Task: estimate the DFT (r2SCAN) result for a Zn atom (bonded to 4 O; 3.52 Å from the defect) at an O vacancy holding one H (charge +1; as H on metal; the missing O was bonded to 1 In and 2 Ga; nearest metals Ga at 1.7 Å, In at 2.2 Å, Ga at 2.5 Å, Zn at 3.0 Å and Ga at 3.5 Å) in amorphous InGaZnO4 of low density (5.53 g/cm³) (remark: not checked against measurements; a learned potential made the glass; without the cell's charged background, about 0.2 eV higher per unit of positive charge; with the core hole its sign may differ).
Answer: initial-state Zn 1s core-level binding energy shift relative to the Zn average in the defect-free film -0.25 eV and initial-state Zn 1s core-level shift (CLS) from the same atom's binding energy in the pristine structure 0.02 eV

Task: estimate the DFT-LDA result for wurtzite-type AlN with magnesium substituted on 16.7% and zirconium on 16.7% of the cation sites (stress-free, one quasi-random Al32Mg8Zr8N48 cell, single domain) (remark: not checked against measurements).
Answer: e33 2.61 C m⁻², e31 -0.76 C m⁻², e15 -0.34 C m⁻² and clamped-film piezoelectric coefficient e31,f -2.30 C m⁻²

Q: What does transition-state theory on r2SCAN+rVV10 give for the ligand transfer O* + MoF6 → O-MoF5* + F*, which hands F to a top Zn atom (originally bonded to 3 O) on clean (10-10)-oriented slab of wurtzite ZnO (1.34 nm² cell) (remark: not checked against measurements; a higher saddle may lie on the way; the saddle may be that of another motion)?
A: The log10 of the first-order rate constant in s⁻¹ for reaction of the adsorbed reactant at 150 °C is 8.9, the log10 of the first-order rate constant in s⁻¹ for reaction of the adsorbed reactant at 250 °C is 9.7 and the log10 of the first-order rate constant in s⁻¹ for reaction of the adsorbed reactant at 350 °C is 10.3.

Q: What does RPBE//rev-vdW-DF2 give for O₂_ad → 2 O_ad on Cu(111)?
A: The transition-state energy relative to the adsorbed reactant is 0.13 eV and the TS energy vs. gas-phase reactant is -0.05 eV.

Task: estimate the DD-PBE0 on HSE06 geometries result for Ge on Zr's site in monoclinic ZrO2 in P21/c (charge -1, spin 1/2, about C1 symmetry, nucleus: Ge with 3 O at 1.84 to 1.87 Å, part of the defect and with the most spin) (remark: this charge is never the stable one; the isotropic part lacks core polarization).
Answer: isotropic ⁷³Ge hyperfine constant -1058 MHz and b(⁷³Ge) (hyperfine tensor with A∥ = a + 2b) -15.3 MHz

Q: What does DFT (r2SCAN) give for an In atom (bonded to 5 O; 3.89 Å from the defect) at an O vacancy holding one H (charge +1; as H on metal; the missing O was bonded to 3 In and 1 Ga; nearest metals Ga at 1.9 Å, In at 2.2 Å, In at 2.4 Å, In at 2.5 Å and Ga at 3.4 Å) in amorphous InGaZnO_x (In/Ga/Zn molar ratio 2/1/2) (remark: such values missed their lab check, which had only other elements; a learned potential made the glass)?
A: The quadrupole coupling constant C_Q of ¹¹⁵In is 268 MHz and the EFG asymmetry parameter η is 0.73.

Q: What does ωB97M-V//ωB97X-D3(BJ) give for the breakup of the free negative ion MnO₃⁻ into MnO₂⁻ and O fragments (remark: not checked against measurements; unsure, as CCSD(T) disagrees; the double hybrid and the other functionals disagree)?
A: The dissociation energy at 0 K is 4.75 eV.

Q: What does ωB97M-V//ωB97X-D3(BJ) give for the gas-phase dissociative electron attachment e⁻ + LiCp → Li⁻ + Cp (remark: not checked against measurements)?
A: The thermochemical reaction threshold ΔE(0 K) is 3.23 eV.

Q: What does r2SCAN-D4/SMD//B3LYP-D4 give for the Hf–O bond-breaking reaction between HF₂⁻ and Hf(OH)₃-OSi(OH)₃ (hafnium silicate in the cluster approximation) under aqueous conditions (3 further explicit waters, etchant at 1 mol/L, a path on which the metal first binds the new group) (remark: this method missed its lab check; the change with temperature is unreliable; rough, as its top isn't a saddle; the metal has fewer neighbors than in many solids, so may react far more easily than its film; the metal may hold too few waters; ωB97M-V's barriers on metals are below measured ones; forms with a further bridge, which can be much lower, were left out)?
A: The log₁₀(k_TST/s⁻¹) per bond (80 °C, [etchant] = 1 M) is 4.7.

Task: estimate the PBE0-D3(BJ)/SMD//B3LYP-D4 with 12 explicit outer waters result for the aqueous-phase deprotonation [Cr(H₂O)₆]³⁺ → [Cr(OH)(H₂O)₅]²⁺ + H⁺ (remark: the same calculation in ωB97M-V/SMD missed its lab check; the method's mean absolute error on like measurements is 2.2 log units).
Answer: dissociation constant (pKa, 25 °C) 1.3

Task: estimate the CCSD(T)//ωB97X-D3(BJ) result for the electron-attachment-induced fragmentation of vapor-phase HfCl₃I into HfCl₂I⁻ and neutral Cl (remark: not checked against measurements).
Answer: thermochemical reaction threshold ΔE(0 K) 3.72 eV

Q: What does rev-vdW-DF2 give for the bond scission of adsorbed Al(CH₃)Cl₂ that gives Al(CH₃)Cl* and Cl* on molybdenum (111)?
A: The Al-Cl bond length in the transition state (breaking bond) is 2.58 Å, the absolute value of the transition-state imaginary frequency, frozen slab is 52 cm⁻¹, the total net Bader charge of the adsorbed species in the TS geometry is -0.55 e and the ZPE correction to the forward barrier is 0.00 eV.